First-principles data

Task: estimate the PBEsol result for beta-CuCNS (R3m) (+0.8% uniaxial strain along [11-20]) (remark: doubtful).
Answer: mean electron effective mass 1.39 m_e

Q: What does TM give for La3Ag4SbO4S4 (I4mm) (remark: doubtful: it includes the strain energy of another functional's geometry)?
A: The formation energy is -1.76 eV/atom.

Task: estimate the PBEsol result for Nb2SbO7F (Cmmm) (ε_biax = +1.5% in the (001) plane).
Answer: mean electron effective mass 0.30 m_e

Q: What does EAM (force field) give for CuPdZr2 (P4/mmm) (uniaxial ε_[110] = +2%, ε_⊥ = 0) (remark: doubtful: it relaxed to a cell whose proportions differ from the given one's by over 8%)?
A: The energy relative to the unstrained cell is 4.142 meV/atom and the uniaxial stress, positive in tension is 3.611 GPa.

Q: What does SevenNet-0 (machine-learned potential) give for Ga3In3N5As (P3m1)?
A: The bulk modulus is 85 GPa.

Task: estimate the HSE06 result for PtCoAs (F-43m) (keeping the CoNiAs lattice).
Answer: density of states within about 0.2 eV of the Fermi level 0.323 states/eV per atom, spin polarisation near the Fermi level 19.87 % and largest spin moment on one atom 1.222 μB

Task: estimate the rVV10 result for HfMo2O8 (P-3m1) (remark: doubtful: it relaxed to a cell whose proportions differ from the given one's by over 8%; without LO-TO splitting).
Answer: highest zone-center phonon frequency 979 cm-1

Q: What does PBEsol give for Cd4ZnHgSe6 (P1) (remark: doubtful: the gap is so narrow that the bands may be inverted)?
A: The mean electron effective mass is 0.03 m_e.

Q: What does N12 give for La2C2N4ClF (Pm)?
A: The volume is 15.0 Å³/atom.

Q: What does PBEsol+SOC give for TaTi5 (P-62m)?
A: The volume is 16.9 Å³/atom.

Task: estimate the r²SCAN result for NiTiY (Pnma).
Answer: density 5.681 g/cm³, mean distance to the nearest neighbour 2.458 Å, lattice constant a 6.884 Å, lattice constant b 4.447 Å, lattice constant c 7.466 Å and mean distance from the Y site to its first shell of neighbours 2.687 Å

Task: estimate the PBEsol result for CoPtFe3Mn (Pmm2) (remark: doubtful).
Answer: net magnetic moment 0.98 μB/atom

Q: What does r²SCAN+rVV10 give for Mo3IrPtAl3 (R3)?
A: The calculated band gap is 0.00 eV.

Task: estimate the MN15-L result for Aurivillius-phase barium bismuth tantalate (I4/mmm).
Answer: onset of strong absorption (10 per μm) 4.317 eV, reflectance at 589 nm 16.78 %, refractive index at 589 nm 2.388, extinction coefficient at 589 nm 0.000, refractive index at 193 nm 2.377 and extinction coefficient at 193 nm 1.594

Q: What does rVV10 give for C30H12O4 (P-1)?
A: The longest distance from C to its first shell of neighbours is 1.463 Å.

Q: What does PET-OMat-S+D3(BJ) (machine-learned potential) give for AgK5As2 (R-3m)?
A: The volume is 31.4 Å³/atom.

Task: estimate the r²SCAN result for germanium(IV) selenide (I-42d) (ε_biax = -0.5% in the (110) plane).
Answer: energy relative to the unstrained cell 0.170 meV/atom and mean in-plane stress, positive in tension -0.194 GPa

Task: estimate the MACE-MPA-0 (machine-learned potential) result for AlPd2Pt (Fmmm) (uniaxial strain ∥ [100]: -2%).
Answer: volume 15.1 Å³/atom

Q: What does r²SCAN give for a 2D sheet of copper dichloride (uniaxial strain ε_yy = -1.2%, y in-plane and ⊥ shortest lattice vector) (remark: doubtful: the run may have ended in a false, metastable or unconverged electronic or spin state)?
A: The density of states within about 0.2 eV of the Fermi level is 1.115 states/eV per atom.

Task: estimate the PBEsol result for Sc4O (Cmce).
Answer: volume 18.7 Å³/atom

Q: What does HSE06 give for lead monosulfide (Amm2) (ε_biax = +0.5% in the (001) plane)?
A: The lattice constant a is 4.138 Å, the lattice constant b is 11.23 Å, the lattice constant c is 8.558 Å, the density is 5.995 g/cm³, the mean distance to the nearest neighbour is 2.737 Å and the shortest distance from Pb to its first shell of neighbours is 2.731 Å.
In the lab, unstrained PbS (cubic, Fm-3m) shows a density of 7.6 g/cm³ (298 K).

Q: What does MS-PBEl give for SnAl2GaLa2 (P-6m2) (P-6m2 chemical order, 25% hetero-pairs)?
A: The density of states within about 0.4 eV of the Fermi level is 0.455 states/eV per atom.

Task: estimate the PBEsol result for triiron tetraselenide (C2/m) (uniaxial strain ∥ [100]: -3%).
Answer: density of states within about 0.2 eV of the Fermi level 0.833 states/eV per atom, largest spin moment on one atom 0.000 μB, energy relative to the unstrained cell 0.537 meV/atom and uniaxial stress, positive in tension -1.132 GPa
In the lab, unstrained Fe3Se4 (monoclinic, pseudo NiAs type, C2/m) shows an ordered moment of 2.89 μB (powder, for Fe, 4.2 K, Fe(1) site, 2(c), neutron diffraction).

Task: estimate the HSE06 result for CdK2ZnF6 (P4/mmm) (P = 3 GPa).
Answer: lattice constant a 4.238 Å, lattice constant c 8.349 Å, density 4.098 g/cm³, mean distance to the nearest neighbour 2.218 Å and mean distance from the K site to its 12 nearest neighbours 2.983 Å

Task: estimate the r²SCAN result for BeAg2GeSe4 (Aem2).
Answer: energy relative to the I-4 order 84.15 meV/atom

Task: estimate the LDA result for W3VS3Se5 (P3m1).
Answer: density of states within about 0.4 eV of the Fermi level 0.279 states/eV per atom, spin polarisation near the Fermi level -4.71 % and largest spin moment on one atom 0.375 μB

Q: What does r²SCAN give for Ir6Mn3CrNb2 (C2/m) (remark: doubtful: it relaxed to a cell whose proportions differ from the given one's by over 8%)?
A: The volume is 14.7 Å³/atom.

Q: What does MACE-MPA-0 (machine-learned potential) give for HfCrCN (Imma)?
A: The volume is 10.3 Å³/atom.

Task: estimate the r²SCAN+rVV10 result for Cd4Rh2Mn (P4/mmm).
Answer: net magnetic moment 0.00 μB/atom

Task: estimate the rev-vdW-DF2 result for TaOI3 (C2/m).
Answer: volume 31.0 Å³/atom

Q: What does mBJ give for LuHf2NbO8 (I-4m2)?
A: The calculated smallest direct gap is 3.351 eV.

Q: What does MS-PBEl give for BiLiSr (P-6m2)?
A: The hole mass (harmonic mean over directions) is 0.343 m_e.